Calculated properties

We ran r2SCAN + harmonic transition-state theory on diffusion of interstitial H in Ta (space group #229) (over-barrier hopping only) (remark: this method missed its lab check on activation energies) and found that its ratio of deuterium's diffusivity to hydrogen's (100 °C) is 0.66, its ratio of deuterium's diffusivity to hydrogen's (400 °C) is 0.71 and its ratio of deuterium's diffusivity to hydrogen's (800 °C) is 0.71.
When diffusion of interstitial H in tantalum boride TaB2 (space group #191) (tunnelling ignored, orientation not specified) is calculated with r2SCAN + harmonic transition-state theory (remark: not checked against measurements; the real crystal is probably full of vacancies, unlike this ideal one; most of the impurity would be trapped at vacancies, so a measured diffusivity would be lower), the ratio of deuterium's diffusivity to hydrogen's (100 °C) is 0.76, the ratio of deuterium's diffusivity to hydrogen's (400 °C) is 0.74 and the ratio of deuterium's diffusivity to hydrogen's (800 °C) is 0.72.
When diffusion of interstitial H in Zr (space group #194) (tunnelling ignored, orientation not specified) is calculated with r2SCAN + harmonic transition-state theory (remark: this method missed its lab check on activation energies), the ratio of deuterium's diffusivity to hydrogen's (100 °C) is 0.82, the ratio of deuterium's diffusivity to hydrogen's (400 °C) is 0.78 and the ratio of deuterium's diffusivity to hydrogen's (800 °C) is 0.74.
We ran r2SCAN + harmonic transition-state theory on diffusion of interstitial H in RuAl intermetallic (space group #221) (over-barrier hopping only) (remark: not checked against measurements) and found that its ratio of deuterium's diffusivity to hydrogen's (100 °C) is 0.55, its ratio of deuterium's diffusivity to hydrogen's (400 °C) is 0.65 and its ratio of deuterium's diffusivity to hydrogen's (800 °C) is 0.69.
We ran r2SCAN + harmonic transition-state theory on diffusion of interstitial H in ruthenium oxide RuO2 (space group #136) (tunnelling ignored, orientation not specified) (remark: not checked against measurements; run without spin, though r2SCAN would give the crystal moments) and found that its ratio of deuterium's diffusivity to hydrogen's (100 °C) is 0.24, its ratio of deuterium's diffusivity to hydrogen's (400 °C) is 0.42 and its ratio of deuterium's diffusivity to hydrogen's (800 °C) is 0.55.
We ran r2SCAN + harmonic transition-state theory on H migration by the interstitial mechanism in V2N (space group P-31m) (no tunneling, direction unspecified) (remark: not checked against measurements; reaching this path from the most stable site may cost more) and found that its ratio of deuterium's diffusivity to hydrogen's (100 °C) is 1.33, its ratio of deuterium's diffusivity to hydrogen's (400 °C) is 0.94 and its ratio of deuterium's diffusivity to hydrogen's (800 °C) is 0.80.
We ran r2SCAN + harmonic transition-state theory on diffusion of interstitial H in zirconium boride ZrB2 (space group #191) (tunnelling ignored, orientation not specified) (remark: not checked against measurements) and found that its ratio of deuterium's diffusivity to hydrogen's (100 °C) is 0.67, its ratio of deuterium's diffusivity to hydrogen's (400 °C) is 0.72 and its ratio of deuterium's diffusivity to hydrogen's (800 °C) is 0.72.
When diffusion of interstitial H in niobium nitride Nb2N (space group #162) (tunnelling ignored, orientation not specified) is calculated with r2SCAN + harmonic transition-state theory (remark: not checked against measurements; reaching this path from the most stable site may cost more), the ratio of deuterium's diffusivity to hydrogen's (100 °C) is 1.42, the ratio of deuterium's diffusivity to hydrogen's (400 °C) is 0.95 and the ratio of deuterium's diffusivity to hydrogen's (800 °C) is 0.81.
We ran r2SCAN + harmonic transition-state theory on H migration by the interstitial mechanism in TiN (space group Fm-3m) (no tunneling) (remark: not checked against measurements) and found that its ratio of deuterium's diffusivity to hydrogen's (100 °C) is 0.65, its ratio of deuterium's diffusivity to hydrogen's (400 °C) is 0.71 and its ratio of deuterium's diffusivity to hydrogen's (800 °C) is 0.70.
When diffusion of interstitial H in Ti (space group #194) (tunnelling ignored, orientation not specified) is calculated with r2SCAN + harmonic transition-state theory (remark: this method missed its lab check on activation energies), the ratio of deuterium's diffusivity to hydrogen's (100 °C) is 1.06, the ratio of deuterium's diffusivity to hydrogen's (400 °C) is 0.83 and the ratio of deuterium's diffusivity to hydrogen's (800 °C) is 0.75.
We ran r2SCAN + harmonic transition-state theory on diffusion of interstitial H in titanium boride TiB2 (space group #191) (tunnelling ignored, orientation not specified) (remark: not checked against measurements) and found that its ratio of deuterium's diffusivity to hydrogen's (100 °C) is 0.77, its ratio of deuterium's diffusivity to hydrogen's (400 °C) is 0.76 and its ratio of deuterium's diffusivity to hydrogen's (800 °C) is 0.73.